{"compound": "TaInTlKSe₄", "space_group": "I222, orthorhombic", "method": "r2SCAN", "average volume per atom [A^3/atom]": 31.5}
{"compound": "Cs₂TeCl₄I₂", "space_group": "I4/m, tetragonal", "method": "SevenNet-0+D3(BJ) (machine-learned potential)", "remark": "doubtful: it relaxed to a cell whose proportions differ from the given one's by over 8%", "formation enthalpy [eV per atom]": -1.40}